DFT results

Compound	Space group	Theory	Elastic constant C45 [GPa]	Elastic constant C46 [GPa]	Elastic constant C56 [GPa]
Ca4TiSn3Si4O20	P-1	r2SCAN	-3.4	-9.9	16.5